## CsIrS2 in #194
BEEF-vdW results
mean electron mass: 0.45 electron masses

## Ga2CS in #122
LDA results
mean electron mass: 0.34 electron masses

## Sr2Lu2O5 in P4/mmm
LDA results
mean electron mass: 0.35 electron masses

## Mg3Bi2S2Cl8 in C2/m
r2SCAN+D3(BJ) results
mean electron mass: 0.97 electron masses

## C20H10Br8O4 in #2
TASK results
remark: doubtful
mean electron mass: 2.34 electron masses

## ZnAl4P4S in #160
rev-vdW-DF2 results
mean electron mass: 0.36 electron masses

## magnesium sulfide (MgS) in #160
rVV10 results
mean electron mass: 0.25 electron masses

## KTlI2 in #166, at a pressure of 6 GPa
PBEsol results
mean electron mass: 0.70 electron masses

## carbon dioxide (CO2) in #136, at a pressure of 0.5 GPa
revTPSS results
mean electron mass: 0.73 electron masses

## C4H5N3O2 in #1, -1% strain applied along the [010] axis
r2SCAN results
remark: doubtful
mean electron mass: 2.78 electron masses

## cubic K2TeBr6 in Fm-3m, -3% uniaxial strain along [001]
r2SCAN results
mean electron mass: 0.39 electron masses

## AgSO3 in P21/m
HSE06 results
mean electron mass: 1.30 electron masses